amorphous InGaZnO4 (cooled at 270 K/ps), O atom (bonded to 1 In, 1 Ga and 2 Zn; 2.70 Å from the defect) at an O vacancy holding one H (charge -1; as H on metal; the missing O was bonded to 2 In and 2 Zn; nearest metals Zn at 1.8 Å, In at 2.1 Å, Zn at 2.1 Å, In at 2.4 Å and Ga at 3.3 Å) | r2SCAN meta-GGA (remark: not checked against measurements; a learned potential made the glass; it may ionize in a larger cell; metals trap two of the electrons, and in HSE06 such forms are almost never as stable as charge +1; without the cell's charged background, about 0.2 eV higher per unit of positive charge; with the core hole its sign may differ) | initial-state O 1s core-level binding energy shift relative to the O average in the defect-free film: 0.40 eV | initial-state O 1s core-level shift (CLS) from the same atom's binding energy in the pristine structure: 0.35 eV